First-principles data

Calculations on C on O's site in bixbyite In2O3 (Ia-3) (charge +4, C relaxed off the site, like an interstitial beside a vacancy, no free-carrier scattering) with r2SCAN + T-matrix and Boltzmann transport (remark: this method missed its lab check on dopants that give free carriers; the defect's scattering is probably a little low; the change in the bonds probably reaches beyond the atoms calculated; rough, as it's largely extrapolated to long waves; rough, as an atom is too loosely held to be harmonic) yield a phonon heat conductivity for 1 × 10²¹ defects per cubic centimeter at 300 K of 4.01 W m-1 K-1. With PBEsol (partly with r2SCAN force constants) + T-matrix and Boltzmann transport, we obtain for V_Si in 3C-SiC (F-43m, #216) (charge state +2, free-carrier scattering neglected) (remark: the same calculation in r2SCAN missed its lab check on dopants that give free carriers; the defect's scattering is probably a little low; may not be converged in the phonon mesh; the change in the bonds probably reaches beyond the atoms calculated; rough, as its electronic state depends on the k-points; a lower structure may have been missed; this charge state may not be the stable one; sensitive to a small gap between the defect's levels) a lattice thermal conductivity at 300 K for a defect concentration of 1 × 10¹⁷ cm⁻³ of 481 W m-1 K-1, a phononic thermal conductivity at 300 K with 1 × 10¹⁸ defects per cubic centimeter of 465 W m-1 K-1, a κ$_{lat}$(300 K) at a defect concentration of 1×10¹⁹ cm⁻³ of 362 W m-1 K-1 and a lattice thermal conductivity κ$_L$ (300 K, 1e20 defects/cm³) of 169 W m-1 K-1. Calculations on C on Be's site in wurtzite BeO (P63mc) (charge +2, no free-carrier scattering, averaged over directions) with r2SCAN + T-matrix and Boltzmann transport (remark: this method missed its lab check on dopants that give free carriers; the defect's scattering is probably a little low) yield a lattice thermal conductivity at 300 K for a defect concentration of 1 × 10¹⁷ cm⁻³ of 353 W m-1 K-1, a phononic thermal conductivity at 300 K with 1 × 10¹⁸ defects per cubic centimeter of 347 W m-1 K-1, a κ$_{lat}$(300 K) at a defect concentration of 1×10¹⁹ cm⁻³ of 304 W m-1 K-1, a lattice thermal conductivity κ$_L$ (300 K, 1e20 defects/cm³) of 176 W m-1 K-1 and a phonon heat conductivity for 1 × 10²¹ defects per cubic centimeter at 300 K of 85.9 W m-1 K-1. Calculations on Ba at the Ga position (Ba$_\text{Ga}$) in wurtzite GaN (charge state -1, free-carrier scattering neglected, defect concentration 1 × 10²⁰ cm⁻³, directionally averaged) with PBEsol (partly with r2SCAN force constants) + T-matrix and Boltzmann transport (remark: the same calculation in r2SCAN missed its lab check on dopants that give free carriers; the defect's scattering is probably a little low; from a small supercell, whose images affect the defect strongly) yield a LTC at 300 K with a 20 nm boundary MFP of 15.0 W m-1 K-1, a LTC at 300 K with a 100 nm boundary MFP of 30.5 W m-1 K-1 and a LTC at 300 K with a 1000 nm boundary MFP of 48.1 W m-1 K-1. With r2SCAN + T-matrix and Boltzmann transport, we obtain for Ge at the Mg position (Ge$_\text{Mg}$) in periclase (MgO) (N$_{defect}$ = 1E+20 cm-3, zero defect charge) (remark: this method missed its lab check) a LTC at 300 K with a 20 nm boundary MFP of 16.5 W m-1 K-1, a LTC at 300 K with a 100 nm boundary MFP of 25.1 W m-1 K-1 and a LTC at 300 K with a 1000 nm boundary MFP of 33.1 W m-1 K-1. With HSE06 (partly with r2SCAN force constants) + T-matrix and Boltzmann transport, we obtain for V_As in cubic BAs (F-43m, #216) (charge state +1, free-carrier scattering neglected) (remark: the same calculation in r2SCAN missed its lab check on dopants that give free carriers; rough, as it's largely extrapolated to long waves; from a small supercell, whose images affect the defect strongly; a lower structure may have been missed; this charge state may not be the stable one) a phonon heat conductivity for 1 × 10²¹ defects per cubic centimeter at 300 K of 31.5 W m-1 K-1. Calculations on rutile GeO$_2$ (isotropic average) with r2SCAN + Boltzmann transport (3- and 4-phonon scattering) (remark: not checked against measurements) yield a phonon thermal conductivity of the isotopically pure crystal at 300 K of 56.9 W m-1 K-1. With PBEsol (partly with r2SCAN force constants) + T-matrix and Boltzmann transport, we obtain for H at the P position (H$_\text{P}$) in zinc blende AlP (F-43m, #216) (charge state +2, off-center H, free-carrier scattering neglected, defect concentration 1×10²⁰ cm⁻³) (remark: the same calculation in r2SCAN missed its lab check on dopants that give free carriers; the defect's scattering is probably a little low) a phonon thermal conductivity at 300 K with defect-induced force-constant changes but no mass difference of 31.7 W m-1 K-1.